Calculated properties

Within DFT (r2SCAN), RuP3 [P-1] (absolute temperature 300 K) is found to have an a-axis lattice thermal conductivity of a single 100 nm grain of 15 W/m-K, a b-axis lattice thermal conductivity of a single 100 nm grain of 14 W/m-K and a lattice contribution to the thermal conductivity along c within one grain of size 100 nm of 13 W/m-K. Within DFT (r2SCAN), Nb2FeNiSn2 [I-42d] (absolute temperature 300 K) is found to have an a-axis lattice thermal conductivity of a single 100 nm grain of 10 W/m-K, a b-axis lattice thermal conductivity of a single 100 nm grain of 10 W/m-K and a lattice contribution to the thermal conductivity along c within one grain of size 100 nm of 9.7 W/m-K. CaAu2F8 [P4/mcc] (at 300 K) was studied in DFT (r2SCAN), where its a-axis lattice thermal conductivity of a single 100 nm grain equals 1.1 W/m-K, its b-axis lattice thermal conductivity of a single 100 nm grain equals 1.1 W/m-K and its lattice contribution to the thermal conductivity along c within one grain of size 100 nm equals 1.6 W/m-K. Within r²SCAN+U, CoGaCrO4 [P4122] (absolute temperature 300 K) is found to have an a-axis lattice thermal conductivity of a single 100 nm grain of 9.3 W/m-K, a b-axis lattice thermal conductivity of a single 100 nm grain of 9.3 W/m-K and a lattice contribution to the thermal conductivity along c within one grain of size 100 nm of 10 W/m-K. Within DFT (r2SCAN), CuFe2InSe4 [I-42m] (absolute temperature 300 K) is found to have an a-axis lattice thermal conductivity of a single 100 nm grain of 3.8 W/m-K, a b-axis lattice thermal conductivity of a single 100 nm grain of 3.8 W/m-K and a lattice contribution to the thermal conductivity along c within one grain of size 100 nm of 3.5 W/m-K. Within r²SCAN+U, V2O3F [Cmcm] (absolute temperature 600 K) is found to have an a-axis lattice thermal conductivity of a single 100 nm grain of 7.4 W/m-K, a b-axis lattice thermal conductivity of a single 100 nm grain of 5.5 W/m-K and a lattice contribution to the thermal conductivity along c within one grain of size 100 nm of 10 W/m-K. Within DFT (r2SCAN), TiRhSn [Cm] (absolute temperature 600 K) is found to have an a-axis lattice thermal conductivity of a single 100 nm grain of 2.9 W/m-K, a b-axis lattice thermal conductivity of a single 100 nm grain of 3.3 W/m-K and a lattice contribution to the thermal conductivity along c within one grain of size 100 nm of 2.2 W/m-K. zircon-type ytterbium vanadate (absolute temperature 300 K) was studied in DFT (r2SCAN), where its a-axis lattice thermal conductivity of a single 100 nm grain equals 3.6 W/m-K, its b-axis lattice thermal conductivity of a single 100 nm grain equals 3.6 W/m-K and its lattice contribution to the thermal conductivity along c within one grain of size 100 nm equals 4.8 W/m-K. Cd3O2S [Cc] (at 300 K) was studied in DFT (r2SCAN), where its a-axis lattice thermal conductivity of a single 100 nm grain equals 2.8 W/m-K, its b-axis lattice thermal conductivity of a single 100 nm grain equals 2.4 W/m-K and its lattice contribution to the thermal conductivity along c within one grain of size 100 nm equals 2.9 W/m-K. LaHfSbO6 [P312] (absolute temperature 600 K) was studied in DFT (r2SCAN), where its a-axis lattice thermal conductivity of a single 100 nm grain equals 2.7 W/m-K, its b-axis lattice thermal conductivity of a single 100 nm grain equals 2.7 W/m-K and its lattice contribution to the thermal conductivity along c within one grain of size 100 nm equals 2.0 W/m-K. hexagonal gadolinium oxysulphide [P-3m1] (absolute temperature 600 K) was studied in DFT (r2SCAN), where its a-axis lattice thermal conductivity of a single 100 nm grain equals 5.2 W/m-K, its b-axis lattice thermal conductivity of a single 100 nm grain equals 5.2 W/m-K and its lattice contribution to the thermal conductivity along c within one grain of size 100 nm equals 2.9 W/m-K. zinc tantalate (ZnTa2O6) [P321] (absolute temperature 600 K) was studied in DFT (r2SCAN), where its a-axis lattice thermal conductivity of a single 100 nm grain equals 2.3 W/m-K, its b-axis lattice thermal conductivity of a single 100 nm grain equals 2.3 W/m-K and its lattice contribution to the thermal conductivity along c within one grain of size 100 nm equals 2.8 W/m-K. BiGeSbO6 [P312] (at 600 K) was studied in DFT (r2SCAN), where its a-axis lattice thermal conductivity of a single 100 nm grain equals 3.1 W/m-K, its b-axis lattice thermal conductivity of a single 100 nm grain equals 3.1 W/m-K and its lattice contribution to the thermal conductivity along c within one grain of size 100 nm equals 2.2 W/m-K. Within DFT (r2SCAN), Ca5VN5 [Pbcm] (at 600 K) is found to have an a-axis lattice thermal conductivity of a single 100 nm grain of 2.1 W/m-K, a b-axis lattice thermal conductivity of a single 100 nm grain of 2.1 W/m-K and a lattice contribution to the thermal conductivity along c within one grain of size 100 nm of 2.4 W/m-K. MnAsO4·H2O [C2/c] (absolute temperature 300 K) was studied in r²SCAN+U, where its a-axis lattice thermal conductivity of a single 100 nm grain equals 5.4 W/m-K, its b-axis lattice thermal conductivity of a single 100 nm grain equals 5.4 W/m-K and its lattice contribution to the thermal conductivity along c within one grain of size 100 nm equals 4.0 W/m-K. La2Pt2O5 [P42/m] (absolute temperature 600 K) was studied in DFT (r2SCAN), where its a-axis lattice thermal conductivity of a single 100 nm grain equals 2.4 W/m-K, its b-axis lattice thermal conductivity of a single 100 nm grain equals 2.4 W/m-K and its lattice contribution to the thermal conductivity along c within one grain of size 100 nm equals 4.4 W/m-K.